Simulation summary

## dinickel silicide [Pnma], free-standing [010] nanowire (d = 0.57 nm), Ni6Si3 per period, 9 atoms in total
PBEsol on rescaled r2SCAN geometries results
remark: this method missed its lab check on elements' work functions
electron work function: 4.57 eV

## clean (110) facet of W, reaction Mo(cht)(CO)3 → C10H7MoO3* + H* (by C-H scission; Mo(cht)(CO)3 = tricarbonyl(cycloheptatriene)molybdenum), A = 1.13 nm² per cell
rev-vdW-DF2//r2SCAN+rVV10 results
remark: r2SCAN+rVV10 missed its lab check on barriers; the adsorbed molecule has a nearly broken bond
Ea from the adsorbed state: 0.50 eV

## the gas-phase dissociative ionization e⁻ + SiH(OMe)3 → Si(OMe)3⁺ + H + 2 e⁻
r2SCAN-D4//ωB97X-D3(BJ) results
remark: not checked against measurements
thermodynamic threshold (T = 0 K): 10.11 eV

## epitaxial Ni strained to the in-plane lattice of Pd(111), 2 ML
r2SCAN+rVV10 results
remark: the slab's magnetism may be an artefact
work function, φ: 4.26 eV
shortest distance between the first layer and substrate Pd atoms: 2.57 angstrom
Bader partial charge per atom in the first layer: 0.24 e
abs(ms) per atom in the topmost layer, Hirshfeld partitioning: 0.86 μB
top-layer d-band centroid relative to the Fermi energy: -1.55 eV

## Gd,Ga-codoped t-ZrO2 (P42/nmc) with 6.25% Gd and 6.25% Ga on the cation sublattice and 3.12% of O sites vacant for charge compensation, fully relaxed, single Zr28Gd2Ga2O62 SQS
DFT-r2SCAN results
remark: not checked against measurements
minimum pseudocubic lattice parameter: 5.105 angstrom
intermediate-length cell edge in the pseudocubic setting: 5.147 angstrom
longest pseudocubic lattice parameter: 5.149 angstrom

## CH3CHNCH3 adsorbed on Si-terminated IrSi(011) (axes b < a < c)
detailed balance with unit sticking on optB88-vdW//rev-vdW-DF2 results
remark: the same calculation in rev-vdW-DF2 missed its lab check on binding energies
log10 of the desorption rate constant in s⁻¹ at 200 °C: 0.1
log10 of the desorption rate constant in s⁻¹ at 300 °C: 3.0
log10 of the desorption rate constant in s⁻¹ at 400 °C: 5.1

## decomposition of surface-bound RuCl2 to RuCl* and Cl* on Ru/Si-terminated CsCl-type RuSi (110)
optB88-vdW//rev-vdW-DF2 results
remark: the same calculation in rev-vdW-DF2 missed its lab check
activation energy from the adsorbed reactant: 0.89 eV

## gas-phase reaction CoO → Co + O
a collision-limit estimate on ωB97M-V//PBE0-D3(BJ) with Lindemann falloff results
remark: not checked against measurements; unsure, as CCSD(T) disagrees
log10 of the upper-bound rate coefficient in s⁻¹ (300 °C, 100 Pa N2 buffer gas): -24.2

## Si in place of one Ti atom 2.8 Å below the Si/Ti-terminated C54-TiSi2(131) surface, axes a < b < c, Si relaxes off the site
BEEF-vdW on rescaled rev-vdW-DF2 geometries results
remark: the same calculation in rev-vdW-DF2 missed its lab check on pure metals; metastable, as a structure with a displaced host atom lies lower
ΔE_sub (Si from Si(s), Ti to Ti(s)): 3.74 eV
seg. energy (ref. like site at depth 4.6 Å, negative favors this site): -0.11 eV

## isolated system of one neutral gallium atom and one neutral iridium atom, state: lowest found, energy reference: free atoms
scalar-relativistic ωB97M-V results
remark: not checked against measurements
interatomic potential at 0.8 Å: 473.3 eV
interatomic potential at 0.9 Å: 286.5 eV

## glassy In2O3, O atom (bonded to 4 In; 3.76 Å from the defect) at interstitial H (charge -1; as a hydroxyl; nearest metals In at 2.2 Å, In at 2.4 Å, In at 2.5 Å, In at 3.0 Å and In at 3.4 Å)
HSE06 on r2SCAN geometries results
remark: such values missed their lab check; a learned potential made the glass; it may ionize in a larger cell; metals trap two of the electrons, and in HSE06 such forms are almost never as stable as charge +1; the sign means little, as η is near 1
¹⁷O NMR quadrupolar coupling parameter C_Q: 2.52 MHz

## CHNH2* → CHNH* + H* on Mo(111)
harmonic transition-state theory on r2SCAN+rVV10//rev-vdW-DF2 results
remark: the same calculation in rev-vdW-DF2 missed its lab check on barriers
log10 kf(200 °C) in s⁻¹: 7.0
log10 kf(300 °C) in s⁻¹: 8.1
log10 kf(400 °C) in s⁻¹: 8.9
log10(k_rev/s⁻¹) at 300 °C, per site at unit coverages: -0.6

## a-InGaZnO (In:Ga:Zn = 5:1:6), O atom (bonded to 1 In and 3 Zn; 2.65 Å from the defect) at an O vacancy holding one H (charge +1; as H on metal; the missing O was bonded to 2 In and 2 Zn; nearest metals Zn at 2.2 Å, In at 2.2 Å, Zn at 2.6 Å, Zn at 2.6 Å and In at 2.7 Å)
HSE06 on r2SCAN geometries results
remark: such values missed their lab check; a learned potential made the glass
¹⁷O NMR quadrupolar coupling parameter C_Q: -2.65 MHz

## breakdown of CH3C(C)CH already adsorbed on nickel (111) into CH3CC* and CH*
optB88-vdW//rev-vdW-DF2 results
remark: the same calculation in rev-vdW-DF2 missed its lab check
activation energy from the adsorbed reactant: 1.00 eV

## (2×2)-O/Ru(0001) (0.25 ML, hcp hollow), C atom (in C2H6N; bonded to 3 H and N; C-N 1.46 Å) of the adsorbed product of the step Hf(NMe2)4 → Hf(NMe2)3* + NMe2*, at a coverage of 0.99/nm²
RPBE ΔSCF on r2SCAN+rVV10 geometries results
remark: not checked against measurements; the product may have lower forms
C 1s core-electron binding energy shift (ΔCEBE) from C attached to 3 H and one N in an isolated Hf(NMe2)4 molecule after adding the work function of the surface without adsorbate: -0.60 eV

## the gas-phase dissociation C2H3 → CH2 + CH, parent molecule: vinyl radical
B2GP-PLYP-D3(BJ)//ωB97X-D3(BJ) results
remark: not checked against measurements
bond dissociation energy at 0 K: 7.01 eV

## vacancy-compensated Gd-doped Pca2₁ ZrO2, Gd on 12.5% of cation sites and vacancies on 3.12% of O sites, (001) film, 0% epitaxial strain, one Zr28Gd4O62 SQS supercell
HSE06 on r2SCAN+rVV10 geometries results
remark: not checked against measurements; a more distorted form of the stress-free polar phase is lower; 4f levels left out
computed energy band gap (counting any defect levels): 5.01 eV

## the reaction Mo(cyclo[CCHCHCHCH])(Cp)* → Mo(Cp)* + cyclo[CCHCHCHCH]* on Si-terminated tetragonal MoSi2(112)
harmonic transition-state theory on RPBE//rev-vdW-DF2 results
log10 kf(200 °C) in s⁻¹: 11.5
log10 kf(300 °C) in s⁻¹: 11.9
log10 kf(400 °C) in s⁻¹: 12.2
log10(k_rev/s⁻¹) at 300 °C, per site at unit coverages: 1.8

## HfZrO4 [Pc], Sb on Hf's site, polar orthorhombic phase, Hf and Zr in alternate (001) planes, charge -1
DFT-r2SCAN results
remark: such values missed their lab check, which had only other elements
defect-induced change in the 3d binding energy of one zirconium atom 4.0 Å from the center of the defect (initial-state model, relative to the perfect crystal): -0.26 eV

## the gas-phase dissociative ionization e⁻ + RuOF4 → RuF4⁺ + O + 2 e⁻
PBE0-D3(BJ)//ωB97X-D3(BJ) results
remark: not checked against measurements; a ground state's spin is unsure
thermodynamic threshold (T = 0 K): 14.80 eV

## Cl7Nb3 [Cmce]
rev-vdW-DF2 results
d_min(Cl-Cl): 3.300 angstrom
nearest Cl–Nb separation: 2.436 angstrom
d_min(Nb-Nb): 2.895 angstrom

## a-TiO2 (4.1 OH/nm²), reaction O-H* + MoCp2H2 → O-MoH(C5H5)2* + H2 (MoCp2H2 = bis(cyclopentadienyl)dihydridomolybdenum), in-plane cell area 1.46 nm², pressure of the gas 10 Pa
transition-state theory on HSE06-D3(BJ)//r2SCAN+rVV10 results
remark: r2SCAN+rVV10 missed its lab check on sticking probabilities; its electronic state is in doubt; one patch of a glass that a learned potential made
Arrhenius activation energy of the reaction from the adsorbed state at 250 °C: 1.44 eV
log10(k/s⁻¹) from the adsorbed state at 250 °C: -0.2
common logarithm of the rate coefficient for the reverse process (per second) at 250 °C: 6.6
lg of the reactive collision probability at the surface at 250 °C: -3.3

## amorphous InGaZnO4 (cooled at 270 K/ps), Zn atom (bonded to 4 O; 3.85 Å from the defect) at an O vacancy (charge +2; the missing O was bonded to 1 In, 1 Ga and 2 Zn; nearest metals In at 2.2 Å, Ga at 2.4 Å, Zn at 2.4 Å, Zn at 2.5 Å and In at 3.6 Å)
LAK on r2SCAN geometries results
remark: such values missed their lab check; a learned potential made the glass
⁶⁷Zn NQCC (C_Q): 24.3 MHz

## alpha-quartz silica [P3_221], interstitial Si, M_tot = 0 μ_B at q = +4, M_tot = 1 μ_B at q = +3, metastable state at q = +4
DD-r2SCAN results
remark: one charge is never the lowest (negative U); an unsure charge correction
(+3/+4) thermodynamic transition level above the valence band edge: 3.03 eV
(+3/+4) thermodynamic transition level below the conduction band edge: 7.55 eV

## TaC [Fm-3m], Ru migration by the vacancy mechanism, on Ta's site, paired with a vacancy of Ta
PBEsol on r2SCAN geometries results
remark: the same calculation in r2SCAN missed its lab check
diffusion activation energy at constant vacancy concentration: 4.72 eV

## the reaction CHCHCHC* → CHCHCH* + C* on Si-terminated tetragonal WSi2(112)
optB88-vdW//rev-vdW-DF2 results
remark: not checked against measurements; the surface itself rearranges
reaction energy with each species adsorbed separately: 0.87 eV

## gaseous GaMe2(dmae), name: (2-dimethylaminoethoxo)dimethylgallium
ωB97M-V without VV10//ωB97X-D3(BJ) results
dipole moment: 4.80 D

## dissociation of NiClBr⁻ into NiBr and Cl⁻ in the gas phase
ωB97M-V//ωB97X-D3(BJ) results
remark: not checked against measurements
energy of dissociation at 0 K: 3.12 eV

## the gas-phase dissociative ionization e⁻ + BMe3(AsH3) → BMe2(AsH3) + CH3⁺ + 2 e⁻
PBE0-D3(BJ)//ωB97X-D3(BJ) results
remark: not checked against measurements
thermodynamic threshold (T = 0 K): 13.72 eV

## wurtzite AlN with Zn on 25% of the cation sites and Ge on 25% of the cation sites, stress-free, one quasi-random Al24Zn12Ge12N48 cell
DFT-PBEsol results
low-frequency dielectric constant for E ⊥ c, clamped cell: 9.89
low-frequency dielectric constant for E ∥ c, clamped cell: 10.96

## decomposition of chemisorbed or physisorbed CH3NHCHCH to surface-bound CH3NCHCH and H on Co/Si-terminated CoSi(100)
rev-vdW-DF2 results
remark: not checked against measurements
reaction energy with each species adsorbed separately: -0.02 eV

## F on the O site of an amorphous Al2O3 film stacked between Ru(0001) electrodes, 2.4 Å from the outermost electrode layer at interface 1, site with 2 Al + 1 Ru nearest neighbours, areal density 10.5×10¹³ cm⁻²
DFT-HSE06 results
remark: one site in one model; run without spin; not checked against measurements
defect formation energy at the electrode Fermi level, referenced to F2 and O2 molecules: 0.12 eV